According to rev-vdW-DF2 with HSE06 band edges, interstitial Cr in Al8SbAs7 in F-43m (an ordered alloy, with the pure elements as reservoirs) (remark: a lower state may be missing; not checked against measurements) has a formation energy (EF = Eg/2) of 1.99 eV and a thermodynamically stable charge state at EF = E_VBM + Eg/2 of 1 e. According to rev-vdW-DF2 with HSE06 band edges, Al-site Sn (Sn_{Al}) in ordered Ga0.875Al0.125As in F-43m (ordered alloy, elemental reference states for all atomic chemical potentials) (remark: not checked against measurements) has a formation energy (EF = Eg/2) of 1.29 eV and a thermodynamically stable charge state at EF = E_VBM + Eg/2 of 1 e.